[DFT-PBEsol] MgSc2HfN4 in P2/m, neutral Mg vacancy, 32-atom cell, from the pure elements: E_f = 5.9 eV
[DFT (LDA)] Mo2STe3 in P3m1, neutral O in an interstitial position, 24-atom cell, from the pure elements (remark: doubtful: it includes the strain energy of another functional's geometry): E_f = -0.1 eV
[DFT-PBEsol] SrYAl4 in F-43m, neutral Sr interstitial, 24-atom cell, from the pure elements: E_f = 5.2 eV
[DFT (r2SCAN)] HfIr6Ga5 in Immm, neutral Ir-on-Ga antisite defect (next to 6 Ga and 8 Ir), 24-atom cell, from the pure elements: E_f = 1.4 eV
[hybrid DFT (HSE06)] Cd5Zn2STe6 in P1, neutral S-on-Te antisite defect (site 1 of 6), 28-atom cell, from the pure elements (remark: doubtful: it includes the strain energy of another functional's geometry): E_f = -0.3 eV
[PET-OMAD-S (machine-learned potential)] Pd5Au2Cu in Pbam, neutral Au-on-Cu antisite defect, 32-atom cell, from the pure elements: E_f = 0.1 eV
[AM05] WMoSiGe3 in Cm, neutral missing W atom, 36-atom cell, from the pure elements (remark: doubtful: it includes the strain energy of another functional's geometry): E_f = 2.0 eV
[optB88-vdW] InSbTe2 in P4/mmm, neutral Sb vacancy, 32-atom cell, from the pure elements (remark: doubtful: it includes the strain energy of another functional's geometry): E_f = 0.0 eV
[DFT-PBEsol] Hf4MoC5 in R-3m, neutral missing C atom (site 2 of 3), 30-atom cell, from the pure elements: E_f = 1.4 eV
[DFT (r2SCAN)] Hf4BN2 in Cmcm, neutral H in an interstitial position, 42-atom cell, from the pure elements: E_f = -0.7 eV
[DFT (r2SCAN)] Ba2Ag4BiAs3 in P-4m2, neutral missing As atom (4-fold site), 30-atom cell, from the pure elements: E_f = 0.5 eV
[DFT-PBEsol] Au2Ag7InSn2 in Amm2, neutral Ag-on-Au antisite, 36-atom cell, from the pure elements: E_f = 0.1 eV
[hybrid DFT (HSE06)] Cs2NaFeBr6 in I4/mmm, neutral missing Br atom, 30-atom cell, from the pure elements (remark: not the ground state; doubtful: it includes the strain energy of another functional's geometry): E_f = 1.0 eV
[MACE-MPA-0 (machine-learned potential)] UFeGa5 in P4/mmm, neutral Ga-on-Fe antisite defect, 28-atom cell, from the pure elements: E_f = 0.9 eV
[DFT (LDA)] Mg3Zn8Sn in P3m1, neutral H interstitial, 36-atom cell, from the pure elements (remark: doubtful: it includes the strain energy of another functional's geometry): E_f = 0.4 eV
[DFT-PBEsol] Zr6IrTe2 in P31m, neutral Ir-on-Te antisite defect, 27-atom cell, from the pure elements: E_f = 1.2 eV
[SevenNet-0 (machine-learned potential)] CaY2HfP4 in P2/m, neutral Y vacancy (site 2 of 2), 32-atom cell, from the pure elements: E_f = 5.7 eV
[PET-OMat-S (machine-learned potential)] BaMgAuZn in R3m, neutral Mg vacancy, 32-atom cell, from the pure elements: E_f = 0.7 eV
[MS1] Ba5Pd2Sn in Fmmm, neutral Pd vacancy (site 2 of 2), 32-atom cell, from the pure elements (remark: doubtful: it includes the strain energy of another functional's geometry): E_f = 1.2 eV
[DFT (LDA)] GaBNP in P3m1, neutral B-on-Ga antisite defect, 36-atom cell, from the pure elements (remark: doubtful: it includes the strain energy of another functional's geometry): E_f = 0.9 eV
[DFT (LDA)] NiIn2Te4 in I-4, neutral Te-on-In antisite defect (site 1 of 2), 35-atom cell, from the pure elements (remark: doubtful: it includes the strain energy of another functional's geometry): E_f = 1.3 eV
[hybrid DFT (HSE06)] MoZn3 in Pm-3m, neutral Mo-on-Zn antisite defect, 32-atom cell, Zn-rich (remark: doubtful: it includes the strain energy of another functional's geometry): E_f = 1.8 eV
[DFT (LDA)] MgBe2P2 in P-3m1, neutral P vacancy, 45-atom cell, from the pure elements: E_f = 3.7 eV
[DFT-PBEsol] Si5Ge4Sn in Cm, neutral Ge interstitial, 30-atom cell, from the pure elements: E_f = 3.0 eV
[OFR2] Y4SiSe3 in I4/mmm, neutral Se vacancy (site 2 of 2), 32-atom cell, from the pure elements (remark: doubtful: it includes the strain energy of another functional's geometry): E_f = 4.5 eV
[BEEF-vdW] Au12Ag3Cu in P4/mmm, neutral interstitial Ag, 32-atom cell, from the pure elements (remark: doubtful: it includes the strain energy of another functional's geometry): E_f = 4.5 eV
[SevenNet-0 (machine-learned potential)] CrCo2Zn2 in I4/mmm, neutral Cr-on-Zn antisite defect, 25-atom cell, from the pure elements: E_f = 0.3 eV
[DFT (r2SCAN)] Ti3Cr3CN5 in P3m1, neutral missing N atom (site 4 of 5), 48-atom cell, from the pure elements (remark: not the ground state): E_f = 2.3 eV
[vdW-DF-C09] CsKS in P4/nmm, neutral O in an interstitial position, 24-atom cell, from the pure elements (remark: doubtful: it includes the strain energy of another functional's geometry): E_f = -1.8 eV
[hybrid DFT (HSE06)] Pd8Ga2Ge in Immm, neutral Ga-on-Pd antisite defect (next to 2 Ga, 2 Ge and 8 Pd), 33-atom cell, from the pure elements (remark: doubtful: it includes the strain energy of another functional's geometry): E_f = -0.7 eV
[DFT (r2SCAN)] TiNb15 in Pm-3m, neutral missing Nb atom (site 2 of 4), 32-atom cell, Nb-rich: E_f = 2.7 eV
[DFT (r2SCAN)] GaAl5N4P2 in Cm, neutral Al-on-P antisite defect (site 2 of 2), 24-atom cell, from the pure elements: E_f = 4.4 eV